[PBEsol] intermetallic Fe3CoPt2Ni2 (Pmmm, No. 47), Al_{Fe} center (next to 4 Fe, 4 Ni and 4 Pt), 1 out of 12: N(E) within ~0.4 eV of EF = 0.838 states/eV per atom, spin polarization P close to the Fermi level = -38.03 %, net spin magnetic moment per cell = 44.82 μ_B, maximum spin magnetic moment on a single atom = 2.854 μ_B
[HSE06] yttrium platinum nickel carbide Y2PtNiC (P4/mmm, No. 123), neutral V_{Pt} center, simulation box of 30 atoms: N(E) within ~0.4 eV of EF = 0.399 states/eV per atom
[PBEsol] intermetallic Sc3Ir6AlGa20 (C2, No. 5): N(E) within ~0.4 eV of EF = 0.423 states/eV per atom
[optB88-vdW] yttrium platinum silicide Y2PtSi3 (P6/mmm, No. 191), Zr_{Y} center (next to 12 Si), 1 out of 8: N(E) within ~0.4 eV of EF = 0.321 states/eV per atom
[r²SCAN+SOC] A15 AlV3, Re_{Al} center, 12.5% Re-doped: N(E) within ~0.4 eV of EF = 1.272 states/eV per atom
[r²SCAN+rVV10] intermetallic MoRu2Ni (P4/mmm, No. 123), Fe_{Ru} center, 1 out of 16: N(E) within ~0.4 eV of EF = 0.724 states/eV per atom, spin polarization P close to the Fermi level = 0.56 %, net spin magnetic moment per cell = 2.589 μ_B, maximum spin magnetic moment on a single atom = 2.742 μ_B
[PBEsol] Nb3Si2 (P4/mbm), Pb substituting for Si, 1 in 12: N(E) within ~0.4 eV of EF = 0.591 states/eV per atom
[HSE06] NaCl-type InAs, Se_{As} center, 1 out of 16 (remark: doubtful): N(E) within ~0.4 eV of EF = 0.453 states/eV per atom
[LDA] Zr2Pd2Cu2GaAl (P-4m2): N(E) within ~0.4 eV of EF = 0.422 states/eV per atom
[r2SCAN] copper gold silicide CuAu11Si2 (Cm, No. 8), dopants close together: N(E) within ~0.4 eV of EF = 0.300 states/eV per atom, pair interaction energy (negative = attractive) = 0.013 eV
[HSE06] ordered Hf0.25Zr0.75N (P-6m2, No. 187): N(E) within ~0.4 eV of EF = 0.207 states/eV per atom
[r2SCAN] L12 Pt3Cr (Pm-3m, No. 221), Bi_{Cr} center, 1 out of 8: N(E) within ~0.4 eV of EF = 1.070 states/eV per atom, spin polarization P close to the Fermi level = 48.62 %, maximum spin magnetic moment on a single atom = 3.319 μ_B
[r2SCAN] CdI2-type ZrTe2, Pb_{Zr} center, 1 out of 9: N(E) within ~0.4 eV of EF = 0.330 states/eV per atom
[r²SCAN+SOC] zirconium zinc nitride Zr3Zn3N (Fd-3m, No. 227), Li_{Zn} center (6-fold site), 1 out of 12: N(E) within ~0.4 eV of EF = 0.651 states/eV per atom
[PBEsol] calcium manganese palladium arsenide Ca2MnPd3As4 (P-4m2, No. 115), Cd_{Ca} center, 1 out of 8: N(E) within ~0.4 eV of EF = 0.447 states/eV per atom, spin polarization P close to the Fermi level = 8.07 %, maximum spin magnetic moment on a single atom = 3.478 μ_B
[MS1] BiSb2Te4 (R-3m, No. 166), neutral V_{Bi} center, simulation box of 28 atoms: N(E) within ~0.4 eV of EF = 0.231 states/eV per atom
[r2SCAN] Pt3VSSe7 (Pm, No. 6), neutral S_{Pt} center (site 2 of 3), simulation box of 24 atoms: N(E) within ~0.4 eV of EF = 0.251 states/eV per atom, spin polarization P close to the Fermi level = 44.66 %, net spin magnetic moment per cell = 2.782 μ_B, maximum spin magnetic moment on a single atom = 1.556 μ_B
[AM05] hafnium zirconium gold germanide HfZrAu2Ge4 (P4mm, No. 99), neutral Au_{Hf} center, simulation box of 32 atoms: N(E) within ~0.4 eV of EF = 0.411 states/eV per atom
[rev-vdW-DF2] Sn2TaS3TeSe2 (Cm, No. 8) (remark: doubtful: the average over energy may be far from the value at the Fermi level itself, and can even change the other way): N(E) within ~0.4 eV of EF = 0.380 states/eV per atom
[r²SCAN+rVV10] nickel zinc germanide Ni6Zn2Ge (P-62m, No. 189), neutral O_{i} center, simulation box of 27 atoms: N(E) within ~0.4 eV of EF = 0.784 states/eV per atom
[BEEF-vdW] intermetallic La2Cu3Al (P6_3/mmc, No. 194): N(E) within ~0.4 eV of EF = 0.528 states/eV per atom
[vdW-DF2] Sc2Rh5CuB2 (P4/mbm), Ni substituting for Cu, 1 in 4: N(E) within ~0.4 eV of EF = 0.548 states/eV per atom
[rVV10] intermetallic CaYPd6 (P-6m2, No. 187), neutral Ca_{Pd} center (site 2 of 2), simulation box of 24 atoms: N(E) within ~0.4 eV of EF = 0.389 states/eV per atom
[HSEsol] intermetallic NbPt6In (P4/mmm, No. 123), neutral V_{In} center, simulation box of 32 atoms: N(E) within ~0.4 eV of EF = 0.380 states/eV per atom
[r²SCAN+SOC] CaY2In9 (P4/mmm), Sn substituting for In (site 1 of 4), 1 in 18: N(E) within ~0.4 eV of EF = 0.442 states/eV per atom
[SCAN] B2 AlRu: N(E) within ~0.4 eV of EF = 0.713 states/eV per atom
[optPBE-vdW] molybdenum platinum silicide MoPt2Si3 (Pmc2_1, No. 26), Pd_{Pt} center (10-fold site), 1 out of 8: N(E) within ~0.4 eV of EF = 0.227 states/eV per atom
[PBEsol] GaAlBi2 (R3m), neutral Ga vacancy, 28-atom cell: N(E) within ~0.4 eV of EF = 0.330 states/eV per atom
[optPBE-vdW] intermetallic Ti2Ag (I4/mmm, No. 139), Cd_{Ti} center, 1 out of 18: N(E) within ~0.4 eV of EF = 0.847 states/eV per atom
[LDA] zirconium telluride Zr5Te4 (I4/m, No. 87), Cd_{Zr} center (12-fold site), 1 out of 15: N(E) within ~0.4 eV of EF = 0.598 states/eV per atom
[HSE12] iron boride FeB (Cmcm, No. 63), Sc_{Fe} center, 1 out of 12: N(E) within ~0.4 eV of EF = 0.211 states/eV per atom, spin polarization P close to the Fermi level = -8.07 %, net spin magnetic moment per cell = 28.88 μ_B, maximum spin magnetic moment on a single atom = 2.971 μ_B
[r2SCAN] InAl5P4Sb2 (P3m1), neutral Al vacancy (site 1 of 5), 48-atom cell: N(E) within ~0.4 eV of EF = 0.178 states/eV per atom